DFT results

formula, space group, case, functional, energy of formation [eV]
Zr₂RuPt₃Si₄, "P4̄m2, tetragonal", "neutral vacant Pt site (VPt) (5-fold site), 30-atom cell, μi = μi(pure element)", PBEsol, 3.17